HSE06 ΔSCF on r2SCAN+rVV10 geometries gives an N atom (in a molecule with no bond to the surface; bonded to 2 C and Si; accepting an H bond from O) of intact adsorbed SiMe2(NMe2)2 on α-cristobalite SiO2(101) with 4.9 single silanols per nm² (coverage 0.61 per nm²) (remark: not checked against measurements) a change in N 1s binding energy from that of N bonded to one Si and 2 C in bis(dimethylamino)dimethylsilane vapour of 0.77 eV.